Calculated properties

[r²SCAN] tetragonal CsBaCl3 in P4/mbm, on the lattice of CsSrCl3: lowest Γ-point phonon frequency excluding acoustic modes (imaginary reported as negative) = -44.73 cm-1, average electronic part of the relative permittivity = 2.613, long-wavelength index of refraction (isotropic average) = 1.617, double refraction (ne − no) = 0.032
[SevenNet-l3i5 (machine-learned potential)] orthorhombic Ti2Cr in Cmcm: lowest Γ-point phonon frequency excluding acoustic modes (imaginary reported as negative) = 110.3 cm-1
[r²SCAN] Zr2Ag3Ge in Pmm2, on the lattice of Zr2Zn3Ge: lowest Γ-point phonon frequency excluding acoustic modes (imaginary reported as negative) = -28.75 cm-1
[PET-MAD-S 1.6 (machine-learned potential)] cubic Sr3MgN in Pm-3m: lowest Γ-point phonon frequency excluding acoustic modes (imaginary reported as negative) = 91.63 cm-1
[SOGGA11] trigonal In3Sn2 in P-3m1: lowest Γ-point phonon frequency excluding acoustic modes (imaginary reported as negative) = 48.87 cm-1
[MACE-MPA-0 (machine-learned potential)] stannite-type Cu2HgSnS4, +1.5% biaxial strain in the (001) plane: lowest Γ-point phonon frequency excluding acoustic modes (imaginary reported as negative) = 45.31 cm-1
[PET-OMat-S (machine-learned potential)] MnFe5P in P4/mmm: lowest Γ-point phonon frequency excluding acoustic modes (imaginary reported as negative) = 54.69 cm-1
[r²SCAN] rock-salt SrO, +1% uniaxial strain along [110]: lowest Γ-point phonon frequency excluding acoustic modes (imaginary reported as negative) = 208.8 cm-1
[PBEsol] orthorhombic Pb3CdTe4 in Pmmm, +2% biaxial strain in the (001) plane, other dimensions held: lowest Γ-point phonon frequency excluding acoustic modes (imaginary reported as negative) = -48.68 cm-1
[r²SCAN] rhombohedral W2CoIr3 in R-3m, on the lattice of Nb2CoIr3 (remark: doubtful): lowest Γ-point phonon frequency excluding acoustic modes (imaginary reported as negative) = -117.3 cm-1
[PBEsol] trigonal CsRbWF6 in P3m1: lowest Γ-point phonon frequency excluding acoustic modes (imaginary reported as negative) = 49.64 cm-1
[r²SCAN] rhombohedral Mg2Cu3S4Te in R3m: lowest Γ-point phonon frequency excluding acoustic modes (imaginary reported as negative) = 17.57 cm-1
[PBEsol] BeZn2CdSeTe3 in Pm, at 2 GPa: lowest Γ-point phonon frequency excluding acoustic modes (imaginary reported as negative) = 31.70 cm-1
[r²SCAN] tetragonal Si7C in I-42m, at 7.5 GPa: lowest Γ-point phonon frequency excluding acoustic modes (imaginary reported as negative) = 170.0 cm-1, lattice thermal conductivity at 300 K, averaged over x, y and z = 104.2 W m-1 K-1, phonon thermal conductivity κph in the plane normal to c at 300 K = 109.2 W m-1 K-1, lattice thermal conductivity parallel to c (300 K) = 94.21 W m-1 K-1, κl,avg (300 K, no isotope scattering) = 110.0 W m-1 K-1
[r²SCAN] tetragonal SrMgGaGe2 in I-4m2: lowest Γ-point phonon frequency excluding acoustic modes (imaginary reported as negative) = 85.92 cm-1
[PET-OMat-S (machine-learned potential)] monoclinic HgTl2PbBr4 in C2/m: lowest Γ-point phonon frequency excluding acoustic modes (imaginary reported as negative) = 15.24 cm-1
[PBEsol] hexagonal Sc3Co in P63/mmc, on the lattice of Sc3Sn (remark: doubtful: the cells may be in different spin or electronic states, so their differences needn't come from the stated change): lowest Γ-point phonon frequency excluding acoustic modes (imaginary reported as negative) = -129.6 cm-1
[r²SCAN] A15 Mo3Sn in Pm-3n, +0.8% biaxial strain in the (110) plane: lowest Γ-point phonon frequency excluding acoustic modes (imaginary reported as negative) = 101.2 cm-1
[EAM (force field)] AgNi2Cu3 in P6/mmm: lowest Γ-point phonon frequency excluding acoustic modes (imaginary reported as negative) = -92.11 cm-1
[PBEsol] monoclinic SnSi2 in C2/m: lowest Γ-point phonon frequency excluding acoustic modes (imaginary reported as negative) = 66.17 cm-1, lattice thermal conductivity at 300 K, averaged over x, y and z = 27.90 W m-1 K-1, κl,avg (300 K, no isotope scattering) = 29.97 W m-1 K-1
[SevenNet-l3i5 (machine-learned potential)] Pb2Sn2HgTe5 in Cm: lowest Γ-point phonon frequency excluding acoustic modes (imaginary reported as negative) = 16.84 cm-1
[PBEsol] monoclinic CaMg2In2N4 in Cm: lowest Γ-point phonon frequency excluding acoustic modes (imaginary reported as negative) = 74.38 cm-1
[LDA] tetragonal LiYS2 in I41/amd: lowest Γ-point phonon frequency excluding acoustic modes (imaginary reported as negative) = 107.7 cm-1
[PBEsol] MgHgZn2S4 in I-42m: lowest Γ-point phonon frequency excluding acoustic modes (imaginary reported as negative) = 52.46 cm-1, average electronic part of the relative permittivity = 6.221, lattice thermal conductivity at 300 K, averaged over x, y and z = 4.213 W m-1 K-1, phonon thermal conductivity κph in the plane normal to c at 300 K = 4.514 W m-1 K-1, lattice thermal conductivity parallel to c (300 K) = 3.611 W m-1 K-1, κl,avg (300 K, no isotope scattering) = 4.293 W m-1 K-1